Calculated properties

r²SCAN gives monoclinic LiBaPrO₃ (space group P2₁/m) an electron mass (along b) of 0.41 m_e, an electron mass (at 3° from c) of 0.51 m_e and an electron mass (at 3° from the normal to the bc plane) of 3.5 m_e.

r²SCAN predicts that tetragonal MgFe₂Pt₉ (space group P4/mmm) has a resistivity times mean free path along worst axis of 29.5 ×10⁻¹⁶ Ω m².

r²SCAN shifted to the HSE06 gap gives monoclinic SrZn₂N₂ (space group C2/m) a refractive index at 589 nm (at 36° from c) of 2.72, a refractive index at 589 nm (along b) of 2.76 and a refractive index at 589 nm (at 36° from a) of 2.89.

r²SCAN predicts that BaTiIrO6 (space group P312) has a Curie Weiss temperature of -151 K.